Computed values

hexagonal MgCuP (P6$_{3}$mc) / PET-OMAD-S (machine-learned potential) (remark: doubtful: it relaxed to a cell whose proportions differ from the given one's by over 8%) / Θ$_{D}$ (elastic) 366.7 K
orthorhombic Y$_{4}$PSb$_{3}$ (Cmmm) / PBEsol / Θ$_{D}$ (elastic) 294.2 K
tetragonal BeInAlSe$_{4}$ (I$\bar{4}$) / BEEF-vdW / Θ$_{D}$ (elastic) 266.3 K
cubic NiCuTe (F$\bar{4}$3m) / PBEsol / Θ$_{D}$ (elastic) 217.2 K
trigonal InGa$_{2}$N$_{2}$As (P3m1) / PBEsol / Θ$_{D}$ (elastic) 348.6 K
orthorhombic AgAl$_{3}$ (Pmmm) / PBEsol / Θ$_{D}$ (elastic) 325.2 K
orthorhombic InAl$_{2}$NSb$_{2}$ (Imm2) / PBEsol / Θ$_{D}$ (elastic) 289.7 K
Ag2MgSiTe4 (I-42m) / PBEsol / Θ$_{D}$ (elastic) 173.8 K
IrPt3Sn8 (Pm-3m) / PBEsol / Θ$_{D}$ (elastic) 204.3 K
monoclinic CaBi$_{2}$S$_{2}$O$_{2}$ (Cm) / SevenNet-0 (machine-learned potential) / Θ$_{D}$ (elastic) 136.6 K
AgCu2AsS4 (Pmn21) / PBEsol / Θ$_{D}$ (elastic) 300.0 K
monoclinic InGa$_{2}$AlSb$_{2}$As$_{2}$ (Cm) / PBEsol / Θ$_{D}$ (elastic) 270.7 K
hexagonal ZrTiN$_{2}$ (P$\bar{6}$m2) / PBEsol / Θ$_{D}$ (elastic) 721.1 K
Ta2HfW5 (Pmm2) / PBEsol / Θ$_{D}$ (elastic) 273.7 K
tetragonal Ni$_{2}$ZnGe (P4/mmm) / PBEsol / Θ$_{D}$ (elastic) 317.2 K
orthorhombic InGa$_{2}$Al$_{2}$N$_{5}$ (Imm2) / PBEsol / Θ$_{D}$ (elastic) 620.0 K